Calculated properties

Within rev-vdW-DF2//r²SCAN+rVV10, the reaction Ru(EtCp)2 → C14H17Ru* + H* (by C-H scission; Ru(EtCp)2 = bis(ethylcyclopentadienyl)ruthenium) at a full inhibitor layer of butanethiol (bound by BuSH → C4H9S* + ½ H2; 6.1 per nm²), less one molecule per cell, on clean (110) surface of tungsten (in-plane cell area 1.48 nm²) (remark: not checked against measurements; an unconfirmed saddle; the reference layer relaxed to a lower form) is found to have a ΔE‡ relative to the separated reactants of 1.19 eV, an activation energy E_a referenced to the adsorbed state of 1.72 eV and a ΔE‡ shift of the TS level by the inhibitor (inhibited − uninhibited, best site on each) of 4.64 eV.

The reaction O-H* + Ru(tmm)(CO)3 → O-Ru(CO)3(tmm·H)* (Ru(tmm)(CO)3 = tricarbonyl(trimethylenemethane)ruthenium) at a full inhibitor layer of (dimethylamino)dimethyl(octyl)silane (bound by SiMe2(nOct)(NMe2) + H* → SiC10H23* + C2H7N; 2.8 per nm²), less one molecule per cell, on amorphous SiO2 with 4.1×10¹⁴ OH/cm² (surface cell area 1.45 nm², p = 10 Pa) was studied in transition-state theory on r²SCAN+rVV10 (remark: not checked against measurements; one patch of a glass that a learned potential made; the product can fall back, so it assumes a further step that takes 1 s; the reference layer relaxed to a lower form; the slab has a lower form; with estimated vibrations), where its log10 of the net turnover frequency in s⁻¹ at 150 °C, neglecting competing reactions equals -13.8, its log10 of the net turnover frequency in s⁻¹ at 250 °C, neglecting competing reactions equals -11.8 and its log10 of the net turnover frequency in s⁻¹ at 350 °C, neglecting competing reactions equals -12.0.

Within transition-state theory on r²SCAN+rVV10, the reaction [C5H9O2]* + HfCl4 → Cl* + [C5H9O2]HfCl3* at a full inhibitor layer of pivalic acid (bound by tBuCOOH → C5H9O2* + ½ H2; 3.8 per nm²) on clean (0001) surface of ruthenium (surface cell area 1.57 nm², p = 10 Pa) (remark: not checked against measurements; from a constrained structure, not a true saddle; the top may be a constrained point on the way into the layer; with estimated vibrations) is found to have a lg(A/s⁻¹) for the forward reaction of the adsorbed reactant, T = 250 °C of 12.0.

The reaction AlH3(NMe3) → AlH3* + NMe3* (AlH3(NMe3) = trihydrido(trimethylamine)aluminium) at a full inhibitor layer of butanethiol (bound by BuSH → C4H9S* + ½ H2; 6.1 per nm²), less one molecule per cell, on bare Cu(111) (1.48 nm² cell) was studied in optB88-vdW//r²SCAN+rVV10 (remark: not checked against measurements; a higher saddle may lie on the way; the top may be a constrained point on the way into the layer), where its ΔE‡ relative to the separated reactants equals -0.30 eV and its ΔE‡ shift of the TS level by the inhibitor (inhibited − uninhibited, best site on each) equals 0.44 eV.

Within transition-state theory on optB88-vdW//r²SCAN+rVV10, Mo(CO)6 adsorbed on a full inhibitor layer of iodoethane (bound by EtI → C2H5* + I*; 1.7 per nm²), less one molecule per cell, on bare TiN(100) slab (surface cell area 1.78 nm², p = 10 Pa) (remark: not checked against measurements; its electronic state is in doubt; with estimated vibrations) is found to have a log10(equilibrium coverage) of the molecularly adsorbed species at 250 °C, as a fraction of sites and with reactions neglected of -2.6.

Within transition-state theory on optB88-vdW//r²SCAN+rVV10, the reaction HfCl4 → HfCl3* + Cl* at a full inhibitor layer of butanethiol (bound by BuSH + OH* → C4H9S* + H2O; 5.7 per nm²), less one molecule per cell, on OH-terminated wz-CoO(0001), 5.7 bridge-bonded OH per nm², a model for cobalt's native oxide (surface cell area 1.40 nm², p = 10 Pa) (remark: not checked against measurements; from a constrained structure, not a true saddle; the top may be a constrained point on the way into the layer; the top of the way in, as none of the reaction's own was located; this method nearly closes the oxide's gap; with estimated vibrations) is found to have a lg(k/s⁻¹) for the reaction starting from the adsorbed state, 250 °C of 0.6.

Within transition-state theory on rev-vdW-DF2//r²SCAN+rVV10, MoCl5 adsorbed on a full inhibitor layer of butylphosphonic acid (bound by BuPO3H2 → PC4H10O3* + ½ H2; 5.2 per nm²) on clean distorted cubic-phase TaN(100) (in-plane cell area 1.54 nm²) (remark: not checked against measurements; each molecule is taken to wait as the bound ion; its electronic state is in doubt; the adsorbed precursor is ionized, so this holds only at about one per cell; the ideal slab's distortion is peculiar to this cell; with estimated vibrations) is found to have an activation energy of non-dissociative desorption at 400 °C (Arrhenius) of 1.44 eV, a log10 of the rate constant for non-dissociative desorption in s⁻¹ at 250 °C of 2.9, a log10 of the rate constant for non-dissociative desorption in s⁻¹ at 400 °C of 6.1 and a log10 of the rate constant for non-dissociative desorption in s⁻¹ at 550 °C of 8.0.

The reaction MoCl5 → MoCl4* + Cl* at a full inhibitor layer of acetylacetone (enol) (bound by Hacac + OH* → C5H7O2* + H2O; 3.3 per nm²) on amorphous HfO2 with 6.7×10¹⁴ OH/cm² (surface cell area 1.19 nm², p = 10 Pa) was studied in transition-state theory on optB88-vdW//r²SCAN+rVV10 (remark: not checked against measurements; an electron may have moved between the precursor and the surface; from a constrained structure, not a true saddle; one patch of a glass that a learned potential made; the adsorbed precursor is ionized, so this holds only at about one per cell; the top may be a constrained point on the way into the layer; the top of the way in, as none of the reaction's own was located; with estimated vibrations), where its lg(k/s⁻¹) for the reaction starting from the adsorbed state, 400 °C equals -6.7.